{"compound": "(010)-oriented Ti4CuSi4 surface", "space_group": "C2/m", "system": "3.6 Å thick film", "method": "r2SCAN", "vacuum work function [eV]": 4.07}
{"compound": "(001)-oriented ZrCo4P2 surface", "space_group": "P42/mnm", "system": "8.7 Å thick film", "method": "BEEF-vdW", "vacuum work function [eV]": 4.65}
{"compound": "(110)-oriented Ta3VW4 surface", "space_group": "P4/mmm", "system": "9.0 Å thick film", "method": "r2SCAN", "vacuum work function [eV]": 4.80}
{"compound": "(010)-oriented PdNiGe2 surface", "space_group": "P21/m", "system": "3.5 Å thick film", "method": "HSE06", "vacuum work function [eV]": 5.09}
{"compound": "Mg4Au3As", "space_group": "R-3m", "system": "(10-10) surface, 5.3 Å film", "method": "MS-B86bl", "vacuum work function [eV]": 4.05}
{"compound": "(101)-oriented Ni5Cu surface", "space_group": "P4/mmm", "system": "4.8 Å thick film", "method": "rMS-RPBEl", "vacuum work function [eV]": 4.43}
{"compound": "(101)-oriented Mg2Sc2Ir4B surface", "space_group": "I4/mmm", "system": "9.4 Å thick film", "method": "r2SCAN", "vacuum work function [eV]": 4.06}
{"compound": "(10-10)-oriented La2Rh3Zn surface", "space_group": "P63/mmc", "system": "4.8 Å thick film", "method": "PBEsol", "vacuum work function [eV]": 2.78}
{"compound": "Ta2Mo", "space_group": "I4/mmm", "system": "(110) surface, 6.8 Å film", "method": "r2SCAN+SOC", "vacuum work function [eV]": 4.75}
{"compound": "Ru3PtGeSi3", "system": "(110) film, about 11 Å thick", "method": "PBEsol", "vacuum work function [eV]": 4.89}
{"compound": "Y3Cu4Zn2", "space_group": "C2/m", "system": "(110) surface, 11.6 Å film", "method": "HSEsol", "vacuum work function [eV]": 3.55}
{"compound": "(110)-oriented V3Ni2 surface", "space_group": "I4/mmm", "system": "5.3 Å thick film", "method": "BLYP", "vacuum work function [eV]": 3.51}
{"compound": "(100)-oriented SrMnPdAs2 surface", "space_group": "I-4m2", "system": "4.2 Å thick film", "method": "HSEsol", "remark": "doubtful: this k-mesh is coarse for a metal", "vacuum work function [eV]": 4.83}
{"compound": "VNi2Ge", "system": "slab model of the (010) surface, thickness: approx. 8 Å, indexing: ordered cell, substitution: Pt for outermost Ni", "method": "PBEsol", "vacuum work function [eV]": 4.82}
{"compound": "(110)-oriented Mg4Rh5Ge surface", "space_group": "P4/mmm", "system": "8.6 Å thick film", "method": "r2SCAN+D3(BJ)-ATM+SOC", "vacuum work function [eV]": 4.38}
{"compound": "(001)-oriented Fe2IrRh6 surface", "space_group": "C2/m", "system": "6.4 Å thick film", "method": "LDA", "vacuum work function [eV]": 5.17}
{"compound": "(100)-oriented Y4BiTe3 surface", "space_group": "I4/mmm", "system": "12.2 Å thick film", "method": "PBEsol", "vacuum work function [eV]": 3.39}
{"compound": "Sc5Bi4Se", "system": "slab model of the (001) surface, thickness: approx. 15 Å, indexing: ordered cell, substitution: Sb for outermost Bi", "method": "PBEsol", "vacuum work function [eV]": 3.95}
{"compound": "(100)-oriented Ir8Cu surface", "space_group": "I4/mmm", "system": "12.1 Å thick film", "method": "HSE06", "vacuum work function [eV]": 4.69}
{"compound": "Cr", "space_group": "Pm-3n", "system": "(001) surface, 12.9 Å film", "method": "vdW-DF3-opt2", "vacuum work function [eV]": 5.07, "measured": "Cr (bcc, Im-3m): work function = 4.6 eV"}
{"compound": "Sr3P2", "space_group": "P-3m1", "system": "(10-10) surface, 4.4 Å film", "method": "WC", "vacuum work function [eV]": 2.68}
{"compound": "(101)-oriented Zr3NbCu2 surface", "space_group": "P4/mmm", "system": "9.3 Å thick film", "method": "rMS-RPBEl", "vacuum work function [eV]": 3.45}
{"compound": "(001)-oriented ScPtIn2 surface", "space_group": "Cmcm", "system": "7.6 Å thick film", "method": "PBEsol", "vacuum work function [eV]": 3.97}
{"compound": "(010)-oriented Nb5Ru6Pd surface", "space_group": "Immm", "system": "10.1 Å thick film", "method": "HSEsol", "vacuum work function [eV]": 3.98}
{"compound": "WCo2Ni", "system": "slab model of the (100) surface, ~9 Å slab cut parallel to {110} of the tetragonal parent structure, with Fe occupying the outermost Co sites", "method": "GAM", "remark": "doubtful", "vacuum work function [eV]": 4.54}
{"compound": "(110)-oriented Ca2Ag surface", "space_group": "Pnma", "system": "3.5 Å thick film", "method": "MVS", "vacuum work function [eV]": 2.63}
{"compound": "(001)-oriented TiNi4P2 surface", "space_group": "P42/mnm", "system": "5.3 Å thick film", "method": "r2SCAN+rVV10", "vacuum work function [eV]": 4.70}
{"compound": "(10-10)-oriented NbCo surface", "space_group": "P63/mmc", "system": "12.9 Å thick film", "method": "PBEsol", "vacuum work function [eV]": 4.39}
{"compound": "(11-20)-oriented Hf4GaGeC2 surface", "space_group": "P-6m2", "system": "8.2 Å thick film", "method": "BEEF-vdW", "vacuum work function [eV]": 3.65}
{"compound": "Mg6RhAg", "space_group": "I4/mmm", "system": "(100) surface, 4.6 Å film", "method": "rev-vdW-DF2", "vacuum work function [eV]": 3.80}
{"compound": "(110)-oriented Fe3Co2 surface", "space_group": "P4/mmm", "system": "7.9 Å thick film", "method": "PBEsol", "vacuum work function [eV]": 4.97}
{"compound": "(010)-oriented Ca2Fe2Ge2N surface", "space_group": "C2/m", "system": "9.8 Å thick film", "method": "WC", "vacuum work function [eV]": 3.41}